Calculated properties

Substitutional tin on the gallium site neighboring a gallium-site vacancy (SnGa–VGa) in gallium nitride (charge 0, spin 1, about Cs symmetry, nucleus: Ga with 4 N at 1.93 to 1.95 Å, 1.93 Å from the atom with the most spin, mean of 2 alike) was studied in r²SCAN on HSE06 geometries (remark: the isotropic part lacks core polarization; in a test radical the isotropic part was over 25% off the all-electron value), where its A$_{iso}$(⁶⁹Ga) equals -53.9 MHz and its anisotropic part (A∥ − a$_{iso}$)/2 of the ⁶⁹Ga hyperfine interaction equals 0.55 MHz.

Substitutional molybdenum on the gallium site (MoGa) in monoclinic gallium oxide (charge +1, spin 1, on the Ga site with 6 O at a mean 2.00 Å, about C1 symmetry, nucleus: Ga with 4 O at 1.82 to 1.87 Å, 3.4 Å from the atom with the most spin) was studied in HSE (remark: the isotropic part lacks core polarization), where its A$_{iso}$(⁶⁹Ga) equals 25.4 MHz and its anisotropic part (A∥ − a$_{iso}$)/2 of the ⁶⁹Ga hyperfine interaction equals 1.59 MHz.